At the r2SCAN+rVV10 level, a surface Si atom (bonded to 3 O, and to O of the adsorbate; 1.3 Å below the adsorbate-free surface's top heavy atom) beside reacted MoOCl4 (inserted into a surface Si-O bond) on amorphous SiO₂ after drying, with 1.4 free OH/nm² and exposed, strained Si centers (coverage 0.69 per nm²) (remark: one small patch, and a learned potential made the glass; the surface is metastable, as it has a lower form; other products may be lower) shows a min. Si-O bond distance of 1.61 Å, a distance from Si to its farthest bonded O neighbor of 1.64 Å and a length of the Si-O bond to the adsorbed species of 1.65 Å.